DFT results

crystal & space group & functional & remark & energy of mixing from WSe2 and WS2 in the P63/mmc structure [meV/atom] \\
\hline
monoclinic W$_4$SeS$_7$ & Cm & HSE06+D3(BJ) & doubtful: it includes the strain energy of another functional's geometry & 2.774 \\